First-principles data

compound, symmetry, method, remark, highest Γ-point phonon frequency [cm⁻¹]
GeSbSe₂F, "C2/m, monoclinic", HSE06+D3, without LO-TO splitting, 372